Simulation summary

Formula & Method & Height of Pd relative to the top atomic plane of the clean surface [Å] & Displacement Δr of Pd from its nominal lattice site [Å] & Closest palladium–nitrogen contact distance [Å] & Bader effective charge of Pd [e] & Largest shift in a host atom's position [Å] \\
\hline
Pd substituting for one Ti atom 0.2 Å below the (100) surface of TiN & rev-vdW-DF2 & 0.42 & 0.59 & 2.24 & 0.38 & 0.12 \\